Simulation summary

antiperovskite Fe$_{3}$AlC (+0.75% [001] uniaxial strain) was studied in DFT-PBE, where its magnetic moment per atom equals 0.57 μB/atom.
Li$_{3}$Co$_{3}$VO$_{8}$ [C2/m] was studied in DFT-r2SCAN, where its magnetic moment per atom equals 0.07 μB/atom.
Within LAK, HfVO$_{4}$ [P2$_{1}$/c] (using the TiVO$_{4}$ cell parameters) is found to have a magnetic moment per atom of 0.17 μB/atom.
MnBr$_{2}$ [C2/m] (biaxially strained by +1.6% in the (001) plane) was studied in rVV10, where its magnetic moment per atom equals 0.00 μB/atom.
TiVO$_{3}$ [R$\bar{3}$] was studied in RPBE (remark: not the ground state), where its magnetic moment per atom equals 0.28 μB/atom.
Within DFT-r2SCAN, betaII-Li$_{2}$FeSiO$_{4}$ is found to have a magnetic moment per atom of 0.50 μB/atom.
Within PBE+U, ScMnBO$_{4}$ [Pmc2$_{1}$] is found to have a magnetic moment per atom of 0.00 μB/atom.
TaVCo$_{2}$ [P4/mmm] was studied in DFT-PBE, where its magnetic moment per atom equals 0.20 μB/atom.
BaSrReSnO$_{6}$ [P3m1] (using the BaSrMnSnO$_{6}$ cell parameters) was studied in PBE+U, where its magnetic moment per atom equals 0.29 μB/atom.
LiHgVF$_{6}$ [P$\bar{3}$1c] was studied in DFT-r2SCAN, where its magnetic moment per atom equals 0.22 μB/atom.
Within PW91, rutile VO$_{2}$ is found to have a magnetic moment per atom of 0.32 μB/atom.
KLaFeTaO$_{6}$ [F$\bar{4}$3m] was studied in vdW-DF-C09, where its magnetic moment per atom equals 0.47 μB/atom.
Within DFT-PBE, wüstite (FeO) (+1% (001) biaxial strain, out-of-plane dimension fixed) is found to have a magnetic moment per atom of 2.00 μB/atom.
BaMn2B2O6 [I4/mcm] was studied in DFT-r2SCAN, where its magnetic moment per atom equals 0.00 μB/atom.
Cd2Mn2SeTe3 [P3m1] (+1.5% uniaxial strain along [1-100]) was studied in DFT-PBE, where its magnetic moment per atom equals 1.22 μB/atom.
Within DFT (LDA), Zr$_{3}$VC$_{4}$ [Pm$\bar{3}$m] (using the Zr$_{3}$TaC$_{4}$ cell parameters) is found to have a magnetic moment per atom of 0.00 μB/atom.
Within PBE+U, calcite-type MnCO3 (+1% uniaxial deformation along [11-20]) is found to have a magnetic moment per atom of 0.00 μB/atom.
CoPtCu [P3m1] was studied in optB88-vdW (remark: not the ground state), where its magnetic moment per atom equals 0.00 μB/atom.
Within DFT-PBEsol, body-centered cubic Ni is found to have a magnetic moment per atom of 0.55 μB/atom. Experimentally, Ni (bcc, Im-3m) has a saturation moment per atom of 0.52 μB (film, grown on GaAs(100), thickness up to 3.5 nm).
Within DFT-PBEsol, CuCdZn2O4 [Pm] is found to have a magnetic moment per atom of 0.11 μB/atom.
Within DFT-r2SCAN, IrCo$_{2}$ [P$\bar{3}$m1] (+1.2% [0001] uniaxial strain) (remark: not the ground state) is found to have a magnetic moment per atom of 1.44 μB/atom.
CoRh [P$\bar{6}$m2] was studied in PW91, where its magnetic moment per atom equals 1.21 μB/atom.
cubic Mn$_{3}$Ga [Fm$\bar{3}$m] (+3% [110] uniaxial strain) was studied in DFT-PBE, where its magnetic moment per atom equals 0.01 μB/atom. In the lab, Mn3Ga (cubic D0_3, Fm-3m) shows a saturation moment per atom of 0.133 μB (film, 300 K, on V-buffered MgO, possible atomic disorder).
Within DFT-PBEsol, Mn$_{2}$IrPd [C2/m] (biaxially strained by -1% in the (001) plane) is found to have a magnetic moment per atom of 0.00 μB/atom.